compound & system & functional & work function Φ [eV] \\
\hline
SrNiSi2 & slab cut parallel to the (11-20) plane, ~10 Å thick, indexed on the ordered crystal's axes & r2SCAN-L & 3.31 \\